WTaZrHfSi2 [Pmn21] by GGA-PBEsol -> enthalpy of formation -0.76 eV/atom
SrRhGa [P4/nmm] by HISS -> computed bandgap energy 0.00 eV
Ta4Ti3SiC4 [P3m1], neutral titanium monovacancy (site 2 of 3), calculated in a cell of 48 atoms by GGA-PBEsol -> density of states N(E) averaged over approximately EF ± 0.4 eV 0.478 states/eV per atom
ordered KTa0.75Nb0.25O3 [R-3m], strontium replacing potassium (site 1 of 2), substitution level 1/8 by vdW-DF2 (remark: doubtful: it includes the strain energy of another functional's geometry) -> energy of substitution -2.24 eV
wolframite WNiO4, antimony replacing nickel, substitution level 1/4 by AM05 (remark: not the ground state) -> computed largest energy gap near the Fermi level 0.208 eV, computed energy gap between occupied and unoccupied states 0.000 eV [observed: undoped WNiO4 (wolframite, P2/c): band gap = 2.97 eV]
AsTe [Fm-3m] by HSE -> density of states N(E) averaged over approximately EF ± 0.4 eV 0.454 states/eV per atom
CuNi3O [Pm-3m], neutral nickel on the copper site, calculated in a cell of 40 atoms by MS1 -> density of states N(E) averaged over approximately EF ± 0.4 eV 0.871 states/eV per atom, spin polarisation near the Fermi level -50.56 %, largest on-site spin moment 1.176 μB
rock-salt YS(001) surface [Fm-3m], film thickness 10.9 Å by HSE -> work function 2.30 eV
ZnLa2Ca [P4/mmm], neutral lanthanum on the calcium site, calculated in a cell of 32 atoms by GGA-PBEsol -> density of states N(E) averaged over approximately EF ± 0.4 eV 1.244 states/eV per atom
NiMn3(10-10) surface [P63/mmc], film thickness 8.5 Å by DFT-LDA (remark: doubtful: it includes the strain energy of another functional's geometry) -> surface energy per unit area 3.61 J m⁻²
In2NAs(110) surface [Pmc21], film thickness 13.5 Å by HSE -> computed minimum direct band gap 0.916 eV
stannite Cu2ZnGeS4 [I-42m], W substituting for Cu, 1 in 8 by HSE (remark: doubtful: a missing or small moment may come from starting with too little spin, or none) -> computed energy gap between occupied and unoccupied states 0.000 eV
Al3Rh2 [P-3m1], neutral aluminum monovacancy (6-fold site), calculated in a cell of 30 atoms by r²SCAN -> density of states N(E) averaged over approximately EF ± 0.4 eV 0.484 states/eV per atom
CaLi2I4(110) surface [C2/m], film thickness 4.3 Å by HSE12s -> computed bandgap energy 4.71 eV
NiPd3Fe4 [C2/m] by r²SCAN -> density of states N(E) averaged over approximately EF ± 0.2 eV 0.679 states/eV per atom, spin polarisation near the Fermi level -59.44 %, largest on-site spin moment 3.235 μB
In6N2P3Sb [Pm], Si substituting for P (site 2 of 3), 1 in 6 by GGA-PBEsol -> energy of substitution 1.54 eV
Fe2Pt2Ni5 [C2/m] by HSE -> density of states N(E) averaged over approximately EF ± 0.2 eV 0.380 states/eV per atom, spin polarisation near the Fermi level -39.98 %, largest on-site spin moment 3.406 μB
BaGdO3 [R-3c], (10-10) surface, 3.6 Å film by HSE (remark: doubtful: the cells may differ in a second way, such as a distortion that only some of them made, so their differences needn't come from the stated change) -> IP 4.78 eV
Ru2LaSrGe2 [P4mm], gallium replacing germanium (site 1 of 2), substitution level 1/8 by r²SCAN+SOC (remark: doubtful: it includes the strain energy of another functional's geometry) -> energy of substitution 0.43 eV
MgCdZn2Te4 [P3m1] by vdW-DF2 (remark: doubtful: it includes the strain energy of another functional's geometry) -> enthalpy of formation -0.57 eV/atom
Mo3VHf2Si3 [Amm2] by BLYP (remark: doubtful: it includes the strain energy of another functional's geometry) -> enthalpy of formation -0.33 eV/atom
2H-WTe2, lead replacing tungsten, substitution level 1/8 by DFT-LDA (remark: doubtful) -> net spin magnetic moment per cell 0.366 μB, largest on-site spin moment 0.070 μB
Al11RuY [P-1], neutral yttrium on the aluminum site (next to 10 Al), pure-element reservoirs, 26-atom supercell by HSE (remark: doubtful: it includes the strain energy of another functional's geometry) -> defect formation enthalpy ΔHf 0.75 eV
Al2MgSe4 [P-42m], phosphorus replacing selenium, substitution level 1/16 by r²SCAN+D4 -> net spin magnetic moment per cell 1 μB, largest on-site spin moment 0.464 μB